First-principles data

ZrTaSeTe<sub>3</sub> (#156) ((0001) in-plane biaxial strain of -0.5%) was studied in DFT-LDA, where its N(E) within ~0.2 eV of E<sub>F</sub> equals 0.530 states/eV per atom.
Within r2SCAN meta-GGA, Sc<sub>4</sub>Sb<sub>3</sub>S (#65) (keeping the Sc<sub>4</sub>As<sub>3</sub>S lattice) is found to have a N(E) within ~0.2 eV of E<sub>F</sub> of 0.278 states/eV per atom.
Within HSE06 hybrid DFT, La<sub>2</sub>AlSi<sub>2</sub> (#71) is found to have a N(E) within ~0.2 eV of E<sub>F</sub> of 0.521 states/eV per atom.
BaZn<sub>2</sub>SiGe (#44) (keeping the BaZn<sub>2</sub>AlGe lattice) was studied in HSE06 hybrid DFT, where its N(E) within ~0.2 eV of E<sub>F</sub> equals 0.155 states/eV per atom.
Within DFT-LDA, ordered In<sub>0.5</sub>Al<sub>0.5</sub>P<sub>0.25</sub>Sb<sub>0.75</sub> (#160) ((0001)-plane biaxial strain: -3%, cell clamped out of plane) is found to have a N(E) within ~0.2 eV of E<sub>F</sub> of 0.077 states/eV per atom.
Within WC, Si2CGe (P-4m2) (-1.5% uniaxial strain along [100]) is found to have a N(E) within ~0.2 eV of E<sub>F</sub> of 0.116 states/eV per atom.
Within TM, AgAl7 (C2/m) (on the lattice of CuAl7) is found to have a N(E) within ~0.2 eV of E<sub>F</sub> of 0.367 states/eV per atom.
Nb<sub>2</sub>AlC (#166) ((0001) in-plane biaxial strain of +1.5%) was studied in r2SCAN meta-GGA, where its N(E) within ~0.2 eV of E<sub>F</sub> equals 0.517 states/eV per atom, its mean Fermi speed equals 4.441 10⁵ m/s, its strain energy equals 5.943 meV per atom and its average in-plane stress (σ<sub>xx</sub> + σ<sub>yy</sub>)/2 (tensile > 0) equals 4.503 GPa.